crystal & case & functional & remark & log10 of the reactive uptake coefficient at 300 °C, excluding site blocking by the layer \\
\hline
dissociation of adsorbed CH3OH into adsorbed CH2OH and H on CO-precovered Ru(10-15) (8.9 CO per nm²) & slab area 1.35 × 10⁻¹⁴ cm² per cell & harmonic transition-state theory on rev-vdW-DF2 & this method missed its lab check on clean surfaces' barriers; the barrier may be too high, as the path starts above the reactants' lowest state; the layer rearranges into a higher form than its reference, and a lower one may exist; the search may have missed a lower arrangement of the layer; any barrier to entering the layer is left out & -2.5 \\
the reaction AlH3(N(CH3)3)* → AlH2(N(CH3)3)* + H* on Ir(111) precovered with 1.9 hfac per nm² & 1.61 nm² cell, hfac: hexafluoroacetylacetonate & harmonic transition-state theory on RPBE//rev-vdW-DF2 & may be too fast, as any rise to the separated fragments isn't counted & 0.0 \\
reaction AlH3(N(CH3)3)* → AlH3* + N(CH3)3* on Mo(110) precovered with 3.6 N(CH3)2 per nm² & slab area 1.12 × 10⁻¹⁴ cm² per cell & harmonic transition-state theory on optB88-vdW//rev-vdW-DF2 & the same calculation in rev-vdW-DF2 missed its lab check on clean surfaces' barriers; the layer rearranges into a higher form than its reference, and a lower one may exist; no saddle, and the path may rise further; may be too fast, as any rise to the separated fragments isn't counted & 0.0 \\